First-principles data

Formula; System; Method; Remark; Result
otherwise clean Si0.5Ge0.5(001)-2×1, strained to the lattice of Si (−2.0%); "reaction BCl2* → BCl* + Cl* (decomposition of an adsorbed fragment; the group's Cl moves to a surface Si atom that is two bonds from its site, and its B atom bonds to a surface Ge atom that is two bonds from its site) at the two atoms of one dimer (Si-BCl2 and Si-Cl), 2.36 nm² cell"; r2SCAN+rVV10; "a state with two lone dangling bonds may have a lower, spin-polarized form; one random arrangement of the alloy"; "bond distance of the new Cl-Si bond in the product state 2.09 angstrom; bond distance of the new B-Ge bond in the product state 2.14 angstrom"
amorphous HfO2 with 6.7 OH/nm²; "H2O adsorbed on a full inhibitor layer of butylphosphonic acid (bound by BuPO3H2 + OH* → PC4H10O3* + H2O; 3.3 per nm²), 1.19 nm² cell"; transition-state theory on r2SCAN+rVV10; "this method missed its lab check on layers' densities and losses; includes a rearrangement of the surface; one patch of a glass that a learned potential made"; "k_B T² d ln k_des/dT for molecular desorption at 250 °C 0.80 eV; log₁₀ of the Arrhenius prefactor for desorption of the intact molecule, in s⁻¹, at 250 °C 17.1; log10 k_des (k_des in s⁻¹) for desorption of the intact molecule at 150 °C 7.5; log10 k_des (k_des in s⁻¹) for desorption of the intact molecule at 250 °C 9.4; log10 k_des (k_des in s⁻¹) for desorption of the intact molecule at 350 °C 10.6; log10 k_des (k_des in s⁻¹) for desorption of the intact molecule at 450 °C 11.5"
initially clean amorphous InGaZnO4 with 6.0 O atoms per nm² each replaced by 2 Br; 1.16 nm² cell; r2SCAN+rVV10; "a rebuilt layer, which a real surface needn't reach; one patch of a glass that a learned potential made"; "mean Bader charge before modification of surface Ga bonded to 1 Br of the added atoms 1.93 e; post-modification mean Bader charge of surface Ga bound to 1 added Br 1.81 e; avg. Ga-O back bond length, surface before modification, intact bonds, surface Ga with 1 added Br 1.862 angstrom; avg. Ga-O back bond length, modified surface, intact bonds, surface Ga with 1 added Br 1.859 angstrom"
electron-impact fragmentation of SeO2Cl2 gas into the cation SeOCl2⁺ and the atomic anion O⁻; -; B2GP-PLYP-D3(BJ)//ωB97X-D3(BJ); not checked against measurements; 0 K thermochemical limit for the reaction 11.73 eV